Calculated properties

Within r²SCAN, a Ga atom (bonded to 4 O; 2.69 Å from the defect) at interstitial H (charge +1; as a hydroxyl; nearest metals Ga at 2.4 Å, Ga at 2.4 Å, Zn at 2.4 Å, Ga at 2.7 Å and Zn at 2.9 Å) in amorphous In-Ga-Zn oxide (In:Ga:Zn = 1:2:1) (remark: not checked against measurements; a learned potential made the glass; without the cell's charged background, about 0.2 eV higher per unit of positive charge; with the core hole its sign may differ) is found to have a Ga 1s XPS binding energy shift (initial-state approximation) referenced to the mean of all Ga sites in the defect-free film of -0.12 eV and a ΔEB(Ga 1s, initial state) with respect to the same site in the defect-free cell of 0.04 eV.

Within r2SCAN+rVV10, the reaction Cl(g) → Cl(surface) on TiN(111), with a full layer of O in the places of the next N, after adsorbing 19.4 Cl per nm² (simulation cell with a 0.93 nm² cross-section parallel to the surface) (remark: not checked against measurements; a rebuilt layer, which a real surface needn't reach) is found to have a mean energy of reaction for building up this coverage from zero of -2.61 eV.

C migration by the interstitial mechanism in Ni3Al in Pm-3m (at the highest saddle for diffusion in three dimensions, C next to 4 Ni and 2 Al) was studied in r²SCAN (remark: run without spin, though r2SCAN would give the crystal moments), where its q_Bader(C) equals -1.24 e and its QTAIM atomic basin volume of C equals 9.5 Å^3.

ion-pair production in the gas phase (e + TaH4 → TaH3⁺ + H⁻ + e) was studied in r2SCAN-D4//ωB97X-D3(BJ) (remark: not checked against measurements), where its Eth (thermochemical, 0 K) equals 10.08 eV.

Within r2SCAN+rVV10, SiMeCl3 adsorbed on bare CoSi2(111), ending in a Si-Co-Si trilayer (non-dissociative adsorption, θ = 0.91 nm⁻²) (remark: at best metastable, as a reacted form is lower in r2SCAN+rVV10) is found to have a Bader net charge on the adsorbed molecule or its fragments of -0.04 e and a Δφ upon adsorption of 0.04 eV.

4H-SiC in P63mc (4H polytype) was studied in HSE06 (partly with r2SCAN force constants), where its phonon f_max equals 29.7 THz, its direction-averaged vST equals 7.36 km/s, its direction-averaged vFT equals 7.84 km/s and its angle-averaged longitudinal acoustic (LA) velocity equals 12.6 km/s.

the binding of the C3H3N2⁻ anion to [Sn(H2O)5]²⁺ yielding [Sn(C3H4N2)(OH)(H2O)2]⁺ + 2 H2O in water (ligand, in any protonation state: pyrazole) was studied in DLPNO-CCSD(T)/CBS//B3LYP-D4 plus ωB97M-V/SMD solvation with no outer waters (remark: the same calculation in ωB97M-V/SMD missed its lab check; the method's mean absolute error on like measurements is 9.5 log units), where its log10 of the association constant at 25 °C equals 23.8.

Within ωB97X-D3(BJ), the gas-phase oxidative addition RhCl(PF3) + CH3CH2I → Rh(C2H5)ClI(PF3) is found to have a ΔS_rxn at 298 K and 1 bar of -187.5 J/(mol K) and a ΔZPE_rxn of 4.1 kJ/mol.

The reaction [C4H9S]* + MoO2Cl2 → Cl* + [C4H9S]MoO2Cl at a full inhibitor layer of butanethiol (bound by BuSH → C4H9S* + ½ H2; 6.1 per nm²), less one molecule per cell, on bare Cu(111) (1.48 nm² cell, gas at 10 Pa) was studied in transition-state theory on r2SCAN+rVV10 (remark: not checked against measurements; with estimated vibrations), where its −kB d ln k_des/d(1/T) of the gaseous product at 400 °C equals 1.32 eV, its lg(A/s⁻¹), desorption of the gaseous product, T = 400 °C equals 18.2 and its log10 k in s⁻¹ for the product desorption step at 400 °C equals 8.3.

Se at the O position (SeO) in InGaZnO4 (IGZO) in P2/m, no. 10 (cations ordered, O site, first shell of 1 Ga + 3 In with mean distance 2.15 Å, m_tot = 0 μB at q = +6 and 1 μB at q = +5, metastable (not lowest-energy) state at q = +6) was studied in HSE06 (remark: it has rearranged away from the named sites; the same atoms are lower as another defect; a lower electronic state was found; one charge is never the lowest (negative U); an unsure charge correction; one vibration describes it poorly; such barriers missed their lab check, and real ones can be far lower), where its classical hole-capture energy barrier from the crossing of the configuration-coordinate curves, initial charge +5 equals 0.49 eV.

Within LAK + Boltzmann transport, Al/Cu-terminated C2/m CuAl(100) with a flat, clean surface (primitive surface cell, cell with β = 125°) (remark: the same calculation in r2SCAN missed its lab check on pure metals) is found to have a non-specularity 1 − p of electron scattering (0 if specular) of 0.282, a current-direction-averaged slope of film resistivity versus inverse thickness per surface, thick-film limit of 5.78 μΩ cm nm, a resistivity increase due to surface scattering times film thickness, per surface, for thick films carrying current along [010] of 4.41 μΩ cm nm, a resistivity increase due to surface scattering times film thickness, per surface, for thick films carrying current along [001] of 7.14 μΩ cm nm, an unrelaxed 1 − p, with p the Fuchs specularity parameter (0 for specular reflection) of 0.249 and a surface-scattering contribution to the resistivity–thickness product per surface, thick-film limit, for fully diffuse scattering (p = 0) of 20.48 μΩ cm nm.

(Al, P) co-doped rutile TiO2 with 1 Al and 1 P on Ti sites in 8 formula units (most stable configuration found, cell and ions fully relaxed, P1 symmetry, ideal rutile axes (a ≤ b)) was studied in LDA (remark: the same calculation in r2SCAN+rVV10 missed its lab check; the cell is polar, so this may be a frozen ferroelectric's response; undoped rutile TiO2 comes out much too soft), where its polar soft-mode frequency ωSM along a equals 103 cm-1, its soft-mode frequency along the b axis equals 137 cm-1, its frequency of the soft mode polarized along c equals 153 cm-1, its fraction of the a-axis ionic permittivity due to the soft mode equals 0.11, its b-axis soft-mode contribution normalized to the b-axis ionic dielectric constant equals 0.13 and its soft-mode fraction of the ionic dielectric constant along c equals 0.20.

The reaction HfCp(OMe)3 → Hf(C5H5)(OMe)2* + OMe* (HfCp(OMe)3 = (cyclopentadienyl)trimethoxohafnium) on clean Mo(110) surface (cell footprint 1.12 nm²) was studied in r2SCAN+rVV10 (remark: this method missed its lab check on barriers), where its energy barrier with respect to the adsorbed state equals 0.50 eV and its energy of the transition state with respect to the separated reactants equals -2.84 eV.

atomic Cl on the mixed Al/Ni-terminated NiAl(110) surface was studied in optB88-vdW//rev-vdW-DF2 (remark: the same calculation in rev-vdW-DF2 missed its lab check), where its adsorption energy, with more negative values meaning stronger binding equals -3.29 eV and its ΔE_form (ref. HCl(g) and H2(g)) equals -1.08 eV.

Within r2SCAN+SOC, Nb5Ge3 in I4/mcm (r2SCAN structure) is found to have a mean Fermi velocity vF of 3.38 ×10⁵ m/s.

Within optB88-vdW//rev-vdW-DF2, O2* → 2 O* on EtCp-precovered Rh(111) (1.9 EtCp/nm²) (1.57 nm² of surface per periodic cell) (remark: the same calculation in rev-vdW-DF2 missed its lab check on clean surfaces' barriers; any barrier to entering the layer is left out) is found to have an Ea,app (from the gas-phase reactant) of -1.98 eV.

Within HSE06 on r2SCAN geometries, an O atom (neighbours Ga at 1.91 Å (which has 4 O), Ga at 2.16 Å (5 O), In at 2.21 Å (5 O), In at 2.23 Å (6 O); 3.27 Å from the defect) at an O vacancy (charge +1; the missing O was bonded to 1 In, 2 Ga and 1 Zn; nearest metals In at 2.1 Å, Ga at 2.4 Å, Zn at 2.6 Å, Ga at 2.8 Å and Zn at 3.2 Å) in amorphous multicomponent oxide with In, Ga and Zn cations in a mole ratio of 1:4:1 (remark: not checked against measurements; a learned potential made the glass; this form is never the stable one in HSE06) is found to have a ¹⁷O isotropic hyperfine coupling constant of -96.0 MHz, a smallest-magnitude ¹⁷O A-tensor principal component of -75.0 MHz, a ¹⁷O hyperfine coupling Ayy (intermediate-magnitude principal value) of -75.0 MHz and a ¹⁷O hyperfine principal value (largest in magnitude) of -137 MHz.

Within RPBE//rev-vdW-DF2, MoO2Cl2 adsorbed on the silicon-terminated (112) face of tetragonal MoSi2 already covered with 4.8 chlorine atoms per square nanometer (1.24 nm² of surface per periodic cell) (remark: the same calculation in rev-vdW-DF2 missed its lab check on clean surfaces; the surface itself rearranges; the layer rearranges into a higher form than its reference, and a lower one may exist; an adsorbed state may be short-lived) is found to have an adsorption energy relative to that on the clean surface (positive = destabilized) of 2.61 eV.

Within optB88-vdW//rev-vdW-DF2, CH2C(CH)C(CH2)O(ads) → CH2C(C)C(CH2)O(ads) + H(ads) on the Ru(10-11) surface (remark: not checked against measurements) is found to have a reaction energy with each species adsorbed separately of -0.36 eV.

Within r2SCAN+rVV10, one triplet O2 molecule in densified SiO2 glass (at one cell's bottleneck, in a ring of 9 Si and 9 O atoms, centred 2.08 Å from the nearest atom of the undisturbed glass, closest contact O to O 2.34 Å, at the transition state) (remark: the glass is a bond-switching model; the search can miss sites where the gas takes an electron or reacts; a lower path may be missing) is found to have a total Bader charge of the molecule of -0.06 e, a fraction of the free-molecule spin retained on the molecule of 0.97, an intramolecular bond length of 1.226 Å, a largest shift in position of a host atom of 0.43 Å and a glass deformation energy E_def of 0.61 eV.

Within r²SCAN, nickel at the coincidence-lattice interface of copper (111) with the nitrogen-terminated (0001) face of WC-type TaN (0.66 nm² of interface per solute atom, surface cell ratio 4:3, relative rotation 30°, residual TaN strain -0.6% / -0.6%) (remark: not checked against measurements; an idealized interface, with no sites tried inside the TaN) is found to have a ΔE_seg for the most stable segregation site, bulk Cu substitutional reference (negative = attractive) of -0.15 eV.

Within PBEsol on rescaled r2SCAN geometries (VASP), Pb solute atom at an Si lattice site, coherent TB on (111), in Si (silicon) in Fd-3m, no. 227 (in the q = 0 charge state) (remark: not checked against measurements) is found to have a segregation energy at the site closest to the fault plane (negative = bound) of -0.070 eV.

Within HSE06 on r2SCAN geometries, an O atom (bonded to 2 In and 1 Ga; 3.23 Å from the defect) at an O vacancy (charge 0; the missing O was bonded to 4 In; nearest metals In at 1.9 Å, In at 2.1 Å, In at 2.2 Å, Ga at 3.3 Å and In at 3.6 Å) in amorphous InGaO_x (In/Ga = 1/2) (remark: such values missed their lab check; a learned potential made the glass) is found to have a nuclear quadrupole coupling constant C_Q of ¹⁷O of 5.40 MHz.

HfO2 in the polar orthorhombic Pca2_1 phase ((001) film, εxx = εyy = +1%) was studied in HSE06 on r2SCAN+rVV10 geometries (remark: not checked against measurements), where its theoretical energy gap equals 6.13 eV.